Simulation summary

When Nb on Hf's site next to interstitial O in monoclinic HfO2 [P21/c] (charge 0, spin 1/2, about C1 symmetry, nucleus: O with 3 Hf at 2.05 to 2.10 Å, 4.4 Å from the atom with the most spin) is calculated with PBEsol on HSE06 geometries (remark: this charge is never the stable one; the sign means little, as η is near 1), the ¹⁷O NQCC is -0.63 MHz.

When La_Hf-F_O in HfSiO4 [I4_1/amd] (charge -1, spin 1/2, about Cs symmetry, nucleus: O with 1 Si at 1.65 Å and 2 Hf at 2.08 to 2.27 Å, 1.65 Å from the atom with the most spin, mean of 2 alike) is calculated with r²SCAN on HSE06 geometries (remark: this charge is never the stable one), the ¹⁷O NQCC is 2.93 MHz and the N↑ − N↓ in the atom's Voronoi cell is 0.058 electrons.

When the point defect Cd_Al in alpha-Al2O3 (charge +1, spin 1, about C3 symmetry, nucleus: O with 3 Al at 1.84 to 1.96 Å and 1 Cd at 2.04 Å, 2.8 Å from the atom with the most spin, mean of 3 alike) is calculated with r²SCAN on HSE06 geometries, the ¹⁷O NQCC is -4.49 MHz and the N↑ − N↓ in the atom's Voronoi cell is 0.215 electrons.

When Sr on Hf's site next to a vacancy of O in HfZrO4 [Pc] (polar orthorhombic phase, Hf and Zr in alternate (001) planes, charge -1, spin 1/2, on the O site with 2 Hf and 1 Zr at a mean 2.11 Å, about C1 symmetry, nucleus: O with 2 Hf at 2.09 to 2.33 Å and 2 Zr at 2.16 to 2.24 Å, 2.24 Å from the atom with the most spin) is calculated with HSE06 (remark: the sign means little, as η is near 1), the ¹⁷O NQCC is -0.98 MHz and the electric field gradient asymmetry parameter is 0.91.